DFT-HSE06 run on SnGe5Se3TeS2 (No. 8) (remark: doubtful: it includes the strain energy of another functional's geometry) finished: enthalpy of mixing ΔH_mix from the Cm end members SnGe5Se3Te3 and SnGe5Se3S3 = -9.813 meV/atom